Ga2Sb2Te5Se [P1] by r²SCAN (remark: doubtful) -> harmonic mean of the directional hole effective masses 0.479 m_e
C3H6N8 [P-1], at a pressure of 1 GPa by rVV10 (remark: without LO-TO splitting) -> ω_max(Γ) 3378 cm⁻¹